Computed values

Mg14CoVO16 (No. 47) | r2SCAN meta-GGA | min. magnon speed: 0.81 km/s
Co2Ni5Pt (No. 55) | r2SCAN+SOC | magnetocrystalline anisotropy energy per unit volume: 0.93 MJ/m³ | E_MCA: 0.075 meV per magnetic atom | magnetocrystalline anisotropy field μ₀H_A: 2.3 T | magnetic hardness parameter √(K/(μ₀M_s²)): 1.06 | BH_max limit: 207 kJ/m³
YCrGeO5 (Pbam) | r2SCAN meta-GGA | critical temperature for antiferromagnetic order: 34 K | magnon band width: 27 meV | maximum magnon propagation speed: 11 km/s
CuInW2O8 (C2/c), W on In's site | r2SCAN with HSE06 band edges | ZPL of the conduction-band-to-defect transition (initial charge state +2): 0.97 eV | E_rel (e⁻ capture at q = +2): 0.33 eV | average vibrational quantum for electron capture by a centre of charge +2: 64 meV | PL peak position for radiative electron capture by the +2 charge state: 0.63 eV | FWHM at 300 K of the luminescence from electron capture by a centre of charge +2: 0.38 eV
α-manganese monotelluride | r2SCAN+SOC | orbital moment of Mn for c-axis magnetisation: 0.029 μB | m_orb(Mn) for M ∥ a: 0.030 μB
Sc6MnSb2 (No. 189), antimony-121 Mössbauer spectra | r2SCAN meta-GGA | Sb quadrupole interaction eQV_zz: -0.77 mm/s | V_zz(Sb): 1.77 ×10²¹ V/m²
diyttrium tricarbonate (No. 199), O self-interstitial (O_i) | DD-RSH-CAM | trap level E_t − E_v (0/-1): 5.71 eV | trap depth E_c − E_t (0/-1): 4.75 eV
Ni3Pd2AuSe8 (No. 160), gold-197 Mössbauer spectra | r2SCAN meta-GGA | electric quadrupole splitting at the gold nucleus: -0.92 mm/s | V_zz(Au): -8.63 ×10²¹ V/m² | EFG asymmetry (Au): 0.00
Rb3Fe2H9 (No. 194) | r2SCAN shifted to the HSE06 gap | photon energy at which the direct absorption coefficient reaches 1 μm⁻¹: 2.98 eV | calculated excess of the optical onset over the energy gap: 0.00 eV | photon energy at which the direct absorption coefficient reaches 10 μm⁻¹: 3.14 eV | direct absorption coefficient at 589 nm: 0.00 per μm | photovoltaic efficiency limit of a 0.5 μm film from direct optical transitions: 3.3 %
P-4m2 Si3Ge(210) [diamond structure (310)] on Pna21 BiInO3(100) | r2SCAN+rVV10 with HSE06 band edges (remark: this method missed its lab check) | CBM of Si3Ge relative to BiInO3: -0.38 eV
Sr2AuGa4Al3 (No. 115), gold-197 Mössbauer spectra | r2SCAN meta-GGA | electric quadrupole splitting at the gold nucleus: -0.87 mm/s | V_zz(Au): -8.18 ×10²¹ V/m² | EFG asymmetry (Au): 0.00
Cu2ZnSnSeS3 (No. 1), substitutional Mn impurity at the Sn site (MnSn) | HSE06 hybrid DFT | trap level E_t − E_v (0/-1): 0.22 eV | trap depth E_c − E_t (0/-1): 0.93 eV | trap level E_t − E_v (-1/-2): 0.73 eV | trap depth E_c − E_t (-1/-2): 0.43 eV
Ag3CrF7 (No. 65) | r2SCAN meta-GGA | Curie point T_c: 48 K | mean-field critical temperature: 56 K | Curie–Weiss temperature: 56 K
NpIr2 (Fd-3m), 193Ir Mössbauer spectrum | r2SCAN meta-GGA | electric quadrupole splitting at the iridium nucleus: -3.96 mm/s | V_zz(Ir): -25.7 ×10²¹ V/m² | EFG asymmetry (Ir): 0.00
SrCaZnAsP (No. 36) | HSE06+SOC | Seebeck coefficient at zero doping and 600 K with 1/τ(E) ∝ DOS(E): -598 μV K⁻¹
Ba2TiSnO6 (Fm-3m), La on Ba's site, in the growth that favours it most | r2SCAN with HSE06 band edges (remark: further charges may be stable) | ΔE_f(q = +1) with the Fermi energy at the VBM: -2.74 eV | ΔE_f(q = 0) with the Fermi energy at the VBM: 1.01 eV
VMnCoIr (No. 47) | r2SCAN meta-GGA | V_zz(Ir): 10.9 ×10²¹ V/m² | EFG asymmetry (Ir): 0.76 | unsigned quadrupole coupling constant (QCC) of Ir: 215 MHz | maximum iridium nuclear quadrupole resonance (NQR) frequency: 118 MHz
K3IrBr6 (No. 14) | r2SCAN+rVV10 | V_zz(Ir): 1.76 ×10²¹ V/m² | EFG asymmetry (Ir): 0.20 | unsigned quadrupole coupling constant (QCC) of Ir: 34.7 MHz | maximum iridium nuclear quadrupole resonance (NQR) frequency: 17.5 MHz
ZrTiCo11 (No. 44) | r2SCAN+SOC | magnetocrystalline anisotropy energy per unit volume: 0.60 MJ/m³ | E_MCA: 0.053 meV per magnetic atom | magnetocrystalline anisotropy field μ₀H_A: 1.1 T | magnetic hardness parameter √(K/(μ₀M_s²)): 0.66 | BH_max limit: 342 kJ/m³
silver bismuth sulphide (No. 166), vacancy on the S sublattice (VS) | DD-RSH-CAM (remark: further charges may be stable) | trap level E_t − E_v (+2/0): 0.60 eV | trap depth E_c − E_t (+2/0): 0.43 eV
Zn4B6O12Se (No. 217), holes | HSE06+SOC | peak relaxation-time-normalized power factor at 300 K: 16 ×10¹⁰ W/(m K² s) | peak relaxation-time-normalized power factor at 600 K: 21 ×10¹⁰ W/(m K² s) | peak relaxation-time-normalized power factor at 900 K: 20 ×10¹⁰ W/(m K² s)
SrAg2GeSe2S2 (No. 5) | r2SCAN meta-GGA | Ag rms displacement from equilibrium along a, ⟨u_a²⟩^(1/2), at 298 K: 0.181 angstrom | Ag rms displacement from equilibrium along b, ⟨u_b²⟩^(1/2), at 298 K: 0.133 angstrom | u_rms of Ag along c at 298 K: 0.173 angstrom | Sr rms displacement from equilibrium along a, ⟨u_a²⟩^(1/2), at 298 K: 0.124 angstrom | Sr rms displacement from equilibrium along b, ⟨u_b²⟩^(1/2), at 298 K: 0.158 angstrom | u_rms of Sr along c at 298 K: 0.152 angstrom
Ca2IrO4 (No. 142) | r2SCAN meta-GGA | V_zz(Ir): 16.3 ×10²¹ V/m² | EFG asymmetry (Ir): 0.00
Ba2MgSi2O7 (C2/c), O vacancy, site 8f at 0.2 0.16 0.77 | r2SCAN with HSE06 band edges (remark: further charges may be stable) | ZPL for capture of a valence-band hole (initial charge state 0): 3.13 eV